Calculated properties

crystal & space group & functional & result \\
\hline
Mg2Ni4GeO8 & I4/mmm, no. 139 & DFT (PBEsol) & theoretical minimum direct band gap 0.90 eV \\
KCu3Cl4 & I-42m & r2SCAN+rVV10 & theoretical minimum direct band gap 1.33 eV \\
OsF4 & Fdd2, no. 43 & DFT (r2SCAN) & theoretical minimum direct band gap 0.42 eV \\
Li2MgS2 & P42/nmc, no. 137 & hybrid DFT (HSE06) & theoretical minimum direct band gap 4.39 eV; mass per unit volume 1.86 g/cc \\
BaCo3O6 & R-3 & r2SCAN+U & theoretical minimum direct band gap 1.78 eV \\
CsCo2F7 & I4/mcm, no. 140 & r2SCAN+U & theoretical minimum direct band gap 2.47 eV \\
BeSO4 & Pc & hybrid DFT (HSE06) & theoretical minimum direct band gap 9.10 eV \\
Ag2BiNbO6 & R3, no. 146 & hybrid DFT (HSE06) & theoretical minimum direct band gap 1.13 eV \\